Relaxed structures from a DFT study of N on O's site near the interface of amorphous HfO2 on amorphous InGaZn4O7

They can include metastable forms and reference structures, such as a clean host or a free molecule. Learned potentials proposed many of the starting structures, and made any amorphous part.

A periodic cell (Ga22Hf80In22NO313Zn88, charge +2, net moment 1 μB), relaxed in HSE06:
526
Lattice="11 11 0 -11 11 0 0 0 26.5684" pbc="T T T"
O -6.6 8.606 0.069
N 4.955 8.519 0.248
O -0.01 7.134 0.582
O 2.934 17.473 0.619
O -0.082 18.143 0.576
O 2.943 6.551 0.689
O 6.187 8.582 0.741
In 1.354 2.503 0.847
O -4.196 8.974 0.859
O -1.236 9.504 0.87
In 1.545 13.492 0.885
O 9.424 9.489 0.979
Zn -0.095 21.797 0.974
Zn -3.657 7.108 1.077
Zn 0.243 10.761 1.067
Zn -3.658 17.853 1.133
O -9.23 10 1.161
O -4.847 5.579 1.31
Zn -8.195 8.4 1.293
O -4.904 16.389 1.32
O 5.375 11.033 1.41
Zn -5.082 12.72 1.356
O 1.294 4.471 1.457
O 1.984 9.954 1.503
In -2.984 10.495 1.543
O -5.896 10.94 1.463
Zn 5.79 12.922 1.461
O 1.297 15.465 1.453
Zn 2.779 8.284 1.631
In 7.613 10.464 1.649
Zn 4.377 17.017 1.928
O -0.27 1.55 2.03
Zn 4.379 5.902 2.002
Zn -7.76 11.047 2.042
O -0.07 12.56 2.034
Zn 3.525 11.005 2.102
Zn -0.85 7.9 2.189
Zn -0.933 18.935 2.212
O -3.13 12.397 2.282
Zn -5.474 9.174 2.408
O -8.482 12.816 2.449
O 7.646 12.373 2.49
O 2.726 12.793 2.483
O -5.614 14.061 2.614
O 5.339 14.346 2.623
O -2.154 4.073 2.726
Zn -4.109 4.44 2.722
O -2.129 15.076 2.704
Zn -4.115 15.213 2.715
O -2.645 18.172 2.743
Ga -1.814 2.296 2.835
O -2.582 7.217 2.778
O -6.809 7.862 2.762
Ga -1.653 13.331 2.762
O 4.1 7.631 2.926
Zn 1.415 5.097 3.221
Zn 1.435 16.186 3.2
O -3.989 9.943 3.54
O 3.421 5.27 3.623
O 6.982 9.796 3.62
O 3.41 16.489 3.621
Zn 0.899 1.817 3.698
O 0.102 6.476 3.689
Zn 5.394 8.727 3.698
Zn 1.039 12.786 3.715
In -7.317 14.095 3.714
O 0.066 17.481 3.678
In 3.698 14.261 3.768
O -0.762 9.155 3.917
O -7.096 10.602 3.935
O 4.115 10.39 4.009
O -0.738 20.137 3.959
In -1.974 5.685 4.142
In -2.024 16.684 4.12
Zn 5.845 11.352 4.344
O 1.658 3.468 4.435
Zn -2.851 8.642 4.392
Zn -5.285 11.207 4.364
O 1.704 14.52 4.406
O -1.086 1.843 4.549
O -1.015 12.845 4.502
Ga 3.688 18.166 4.461
O 2.148 8.329 4.592
O -3.984 15.868 4.596
O 2.187 19.343 4.624
O -3.933 4.892 4.652
Ga 3.453 6.864 4.699
Zn 8.32 8.8 4.687
Zn -0.912 10.924 4.703
Ga 0.36 7.941 4.793
Zn 10.189 10.919 4.774
Ga 0.409 18.895 4.802
O 4.998 13.072 5.025
O -9.753 11.301 5.114
O 1.344 11.284 5.081
O -6.049 13.065 5.08
Ga 2.753 9.991 5.164
Ga -8.274 10.05 5.169
O 5.077 7.543 5.453
Zn -4.699 14.364 5.503
Zn 6.347 14.374 5.518
O -5.953 7.421 5.649
O -2.726 7.194 5.665
O -2.782 18.165 5.692
Zn 1.015 4.651 5.894
O -0.977 4.954 5.878
Zn 0.969 15.635 5.918
O -1.03 15.922 5.852
Zn -4.529 17.163 6.043
Zn -1.46 3.055 6.129
Zn -4.504 6.158 6.105
O 8.865 10.342 6.096
O -2.117 10.427 6.119
Zn -1.462 14.02 6.092
O 2.42 6.055 6.195
O 6.011 10.836 6.334
O -4.999 10.854 6.348
O 2.211 16.999 6.445
O 0.092 7.914 6.604
Ga 1.198 12.315 6.646
O 0.003 18.9 6.581
Ga 1.161 1.365 6.658
O -3.269 13.425 6.727
O 7.748 13.395 6.733
Zn -5.662 8.997 6.76
Zn -6.365 12.257 6.794
Zn 4.686 12.288 6.774
O 0.441 3.007 6.946
Zn 5.287 8.978 6.868
O 3.286 9.478 6.891
O -7.635 9.635 6.863
Ga -3.345 11.515 6.935
Ga 7.669 11.483 6.944
O 0.443 13.946 6.922
O 5.325 15.513 6.902
O -5.642 15.602 6.887
In -1.565 6.568 7.333
In -1.575 17.525 7.335
Zn -0.846 9.566 7.354
O 2.867 12.101 7.396
O -8.191 12.178 7.441
Zn -0.795 20.546 7.423
Zn 3.678 5.262 7.545
Zn 3.65 16.26 7.501
Zn 1.971 7.678 7.592
O 0.037 0.33 7.693
O 0.132 11.261 7.709
Zn 1.806 18.481 7.705
O -3.396 5.534 7.987
O -3.356 16.503 8.039
O -4.69 8.337 8.357
O 6.241 8.295 8.403
In -4.425 14.677 8.424
In 6.548 14.67 8.447
Ga -8.348 10.447 8.463
Ga 2.668 10.458 8.5
O 5.247 13.007 8.504
O -5.782 13.056 8.495
Zn 0.608 3.899 8.738
O -0.332 5.593 8.739
O -1.652 8.396 8.731
O 7.681 11.225 8.742
O -3.344 11.269 8.744
Zn 0.649 14.883 8.715
O -0.28 16.596 8.723
O 3.446 6.875 8.767
O -1.636 19.378 8.773
O 1.394 20.098 8.778
O 2.577 4.159 8.928
O 1.464 9.098 8.887
O 2.609 15.123 8.937
O 3.452 17.894 8.905
Zn 3.33 13.343 9.225
Zn -7.716 13.353 9.211
Ga 0.229 0.925 9.437
Ga 0.248 11.924 9.436
Zn -6.389 8.35 9.475
In -4.262 6.463 9.628
O 4.191 10.238 9.628
O -6.826 10.254 9.602
Zn 5.747 11.52 9.635
Zn -5.283 11.565 9.614
In -4.26 17.482 9.627
Zn 4.549 8.296 9.685
O -0.323 2.593 9.827
In 7.705 9.336 9.84
In -3.345 9.359 9.801
O -8.98 11.744 9.834
O 2.05 11.795 9.823
O -0.317 13.592 9.803
O -5.67 15.941 10.049
O 5.36 15.895 10.038
In -0.132 8.946 10.252
In -0.068 19.957 10.334
In 3.287 5.556 10.449
O -0.906 10.887 10.362
O 10.096 10.892 10.385
Zn -2.763 12.364 10.435
Zn 8.281 12.36 10.425
O -3.662 14.135 10.409
O 7.383 14.127 10.401
Ga -0.729 5.935 10.475
In 3.308 16.495 10.475
Ga -0.708 16.933 10.458
O -2.571 6.115 10.89
O -4.949 7.991 10.859
O 6.226 8.05 10.921
O -2.552 17.121 10.874
O -6.962 13.114 11.04
O 4.094 13.094 11.05
O 0.558 18.128 11.039
O 0.479 7.17 11.075
O -4.126 11.002 11.088
O 6.942 11.009 11.102
Zn 5.591 14.347 11.38
Zn -5.458 14.375 11.363
O -2.096 8.885 11.473
In -7.677 10.986 11.539
O -2.007 19.874 11.514
Zn -2.553 4.264 11.641
O 3.734 7.342 11.573
In 3.335 11.02 11.551
Zn -2.568 15.274 11.623
O -0.533 4.57 11.715
O -0.567 15.565 11.704
Zn -0.234 2.629 11.784
Zn -0.227 13.637 11.762
O -9.408 9.799 11.927
O 1.579 9.92 11.97
Zn 2.017 8.058 12.109
O 2.306 15.607 12.093
O 3.722 17.894 12.105
O 2.412 4.716 12.162
Zn -1.563 10.632 12.23
Zn 2.065 18.947 12.172
Zn 9.421 10.64 12.258
O -1.92 12.608 12.281
O 9.09 12.619 12.312
Zn -8.25 13.702 12.414
Zn 2.763 13.69 12.422
Zn -2.72 18.393 12.528
Zn -2.684 7.4 12.554
Ga -5.828 7.949 12.584
Ga 5.17 8.027 12.587
O -6.297 9.73 12.579
O 4.75 9.828 12.621
Zn -4.639 10.786 12.942
O 1.036 1.851 12.977
Zn 6.415 10.832 12.957
O 1.021 12.885 12.988
Zn 0.568 5.495 13.088
Zn 0.566 16.444 13.073
O -5.856 14.998 13.196
O 5.162 15.028 13.174
O -4.441 7.042 13.426
O 6.513 7.016 13.407
O -7.246 11.935 13.453
O 3.707 12.003 13.468
O -2.795 4.124 13.566
O -2.812 15.102 13.551
Zn 3.501 16.144 13.623
O 1.458 7.167 13.725
Zn -9.947 10.861 13.703
Zn 1.043 10.906 13.709
Zn 3.489 4.975 13.812
O -4.451 12.61 13.802
O 6.564 12.648 13.802
O 1.383 18.123 13.778
O -1.41 6.675 13.873
O -0.801 9.987 13.871
Ga -2.727 13.274 13.853
Ga 8.293 13.298 13.885
O -1.472 17.67 13.884
O -0.789 20.989 13.893
Zn -4.49 5.101 13.979
Zn -4.498 16.084 13.963
Zn -0.227 8.148 14.311
O -3.84 9.603 14.293
O 7.186 9.585 14.272
Zn -0.266 19.121 14.325
O 2.938 3.144 14.435
O 2.97 14.248 14.431
O -0.053 4.296 14.643
O 4.498 8.157 14.626
Zn -6.918 10.254 14.61
Zn 4.069 10.308 14.595
O -0.066 15.285 14.644
O -6.477 8.21 14.734
Hf -6.181 13.205 14.704
Hf 4.82 13.269 14.681
O -8.808 9.729 14.894
O 2.201 9.756 14.914
Hf 1.098 2.676 15.007
Hf 1.151 13.721 14.99
O -1.708 12.529 15.184
O 9.347 12.563 15.199
Hf -1.724 16.263 15.342
Hf -1.703 5.284 15.359
Hf 2.579 7.728 15.405
Hf -2.259 10.34 15.373
Hf 8.749 10.324 15.382
O 3.119 16.777 15.449
Hf 2.573 18.723 15.421
O 3.056 5.755 15.514
Hf 6.514 7.842 15.501
Hf -4.488 7.858 15.534
O -3.715 5.913 15.617
O -10.023 11.84 15.607
O 0.974 11.886 15.603
O -3.737 16.893 15.606
O -6.225 11.676 16.038
O 4.775 11.71 16.008
O 5.129 14.792 16.047
O 0.642 7.941 16.127
O -2.521 8.359 16.111
O -5.922 14.771 16.055
O -2.533 19.347 16.107
O -2.78 3.786 16.247
O -2.813 14.768 16.238
O 0.642 18.957 16.156
O 7.543 11.485 16.525
O -0.739 10.009 16.606
O -3.459 11.46 16.568
O -0.76 20.997 16.641
O 1.808 3.291 16.822
O 1.838 14.329 16.823
O 5.843 9.117 16.948
Hf -9.694 10.267 16.876
Hf 1.315 10.294 16.86
O -5.602 6.569 17.025
O 5.396 6.58 17.003
O -5.12 9.1 17.029
O -1.165 6.042 17.15
Hf 3.404 15.634 17.113
O -1.188 17.024 17.13
Hf 3.362 4.606 17.185
O -8.102 8.76 17.195
O 2.901 8.755 17.185
Hf -2.265 13.072 17.221
Hf 8.746 13.079 17.229
Hf -4.391 4.732 17.379
Hf -0.901 8.059 17.449
Hf -4.412 15.708 17.365
Hf -0.906 19.029 17.461
Hf 5.855 11.075 17.643
Hf -5.147 11.062 17.687
O -0.744 14.504 18.048
O -0.745 3.511 18.082
O -9.062 11.678 18.104
O 1.956 11.706 18.073
Hf -6.524 7.925 18.19
Hf 4.482 7.929 18.168
O -0.839 1.033 18.299
O -0.847 12.034 18.302
O -3.753 13.858 18.334
O 7.252 13.871 18.327
O 2.985 17.216 18.319
O 2.994 6.223 18.356
Hf 0.905 2.288 18.531
Hf 0.918 13.303 18.51
O -6.107 15.251 18.516
O 4.897 15.264 18.503
O 0.333 9.4 18.635
O 0.319 20.383 18.655
O -3.306 5.831 18.766
O -3.318 16.821 18.756
O -2.238 8.665 18.92
O -2.26 19.65 18.903
O -6.285 9.875 18.979
O 4.77 9.87 18.958
O -3.502 11.274 19.028
O 7.505 11.286 18.982
O 2.337 3.796 19.204
Hf -1.436 5.101 19.199
O -5.916 12.477 19.225
O 5.101 12.482 19.204
O 2.33 14.783 19.224
Hf -1.434 16.074 19.181
O 0.304 17.843 19.333
O 0.344 6.88 19.372
Hf -1.626 10.601 19.572
Hf 9.361 10.593 19.566
O -5.361 7.424 19.836
O 5.619 7.387 19.817
Hf 1.872 5.681 20.096
Hf -6.81 14.205 20.103
Hf 4.193 14.221 20.085
Hf 1.862 16.669 20.062
Hf -3.342 18.602 20.222
Hf -3.324 7.666 20.282
Hf -3.787 12.968 20.32
Hf 7.209 12.982 20.286
O -2.353 3.642 20.38
Hf 1.082 8.76 20.36
O -2.339 14.607 20.379
Hf 1.052 19.741 20.374
O 0.636 1.998 20.54
Hf 4.377 10.956 20.549
O 0.646 12.975 20.518
O 2.419 10.304 20.555
Hf -6.654 10.953 20.576
O 2.753 18.557 20.62
O -0.037 4.683 20.74
O 2.765 7.567 20.655
O -8.607 10.263 20.655
O -0.047 15.647 20.716
O 8.979 12.123 20.82
O -1.98 6.408 20.936
O -2.009 12.102 20.863
O -2.006 17.36 20.916
O -0.099 10.327 21.055
O -5.098 14.398 21.11
O 5.901 14.387 21.122
O -0.129 21.328 21.059
O 3.587 4.99 21.189
O -7.678 12.642 21.204
O 3.356 12.652 21.186
O 3.572 15.988 21.189
O -2.612 9.503 21.3
O 8.367 9.485 21.266
O -4.842 11.499 21.425
O 6.187 11.501 21.415
Hf -1.001 2.731 21.572
Hf -0.968 13.712 21.56
Hf -6.293 7.378 21.667
Hf 4.695 7.364 21.657
Hf 1.61 11.706 21.838
O -6.281 9.427 21.912
O 4.77 9.41 21.86
Hf -9.441 11.696 21.862
O 6.748 7.908 22.104
O -4.266 7.983 22.146
O -0.003 7.996 22.096
O -0.059 18.958 22.065
O 1.382 16.932 22.304
O 1.426 5.96 22.358
Hf -0.78 16.87 22.443
Hf -0.73 5.891 22.451
O -5.217 5.889 22.633
Hf 6.725 9.96 22.572
O 5.729 5.866 22.665
Hf -4.389 10.031 22.709
O -3.158 13.506 22.672
O 7.896 13.542 22.673
Hf -1.103 9.857 22.836
O -0.177 1.178 22.942
Hf -1.034 20.84 22.898
O 1.813 3.284 23.017
O 1.725 9.742 23.001
O -0.13 12.129 22.961
O 1.723 14.251 22.978
Hf -4.452 15.054 22.963
Hf 6.551 15.07 22.962
Hf 3.02 4.724 23.15
O -9.579 9.731 23.106
Hf 2.921 15.696 23.12
O -0.654 3.946 23.189
O -0.715 14.924 23.186
O 3.553 18.261 23.346
O -2.69 5.478 23.436
O 3.577 7.203 23.376
O -2.725 16.498 23.444
Hf 1.57 7.755 23.483
O 8.311 10.881 23.508
Hf 1.52 18.686 23.477
O -2.699 10.855 23.588
O -6.353 14.479 23.643
O 4.608 14.545 23.635
O -2.115 8.251 23.799
O -8.713 11.959 23.829
O 2.41 12.018 23.787
O -2.162 19.268 23.795
Hf -3.857 7.075 24.082
Hf -3.893 18.078 24.069
O -5.266 11.566 24.216
O 5.724 11.768 24.282
O 6.11 8.976 24.413
Hf 0.558 2.484 24.474
O 0.059 6.737 24.546
O -4.902 8.881 24.48
Hf 0.517 13.479 24.506
O -0.06 17.741 24.496
Hf -3.251 12.498 24.637
Hf 7.813 12.512 24.588
O -0.102 9.591 24.712
Hf -6.992 12.875 24.831
O 2.415 16.691 24.839
Zn -1.857 4.158 24.874
Hf 4.037 12.987 24.851
Zn -1.875 15.132 24.885
O -0.31 20.723 24.897
O 2.556 5.621 24.954
Hf 1.888 10.47 24.981
O -3.813 14.569 24.957
O 7.167 14.563 24.951
O -1.449 2.148 25.104
Hf -9.214 10.424 25.135
O -1.462 13.083 25.106
O -5.383 6.136 25.235
O 5.616 6.118 25.251
O 2.386 8.493 25.287
O 2.138 19.392 25.278
Hf -7.093 7.139 25.438
Hf 3.921 7.104 25.503
O 2.384 2.864 25.635
O 2.353 13.946 25.606
O -0.009 4.121 25.739
Hf -1.12 8.09 25.657
O -7.337 11.018 25.729
O -0.055 15.138 25.722
Hf -1.2 19.098 25.676
O 3.684 11.09 25.799
O -2.767 6.966 25.904
Hf 5.601 10.378 25.868
O -2.89 18.055 25.942
Hf -5.439 10.185 26.011
O 0.724 0.924 26.07
O 0.846 11.873 26.062
Zn -5.128 15.338 26.218
Zn 5.93 15.442 26.238
O 7.4 11.279 26.255
O -3.744 11.417 26.327
O -5.906 13.556 26.34
Hf 1.087 5.638 26.398
O 5.045 13.7 26.411
Hf 1.056 16.654 26.395
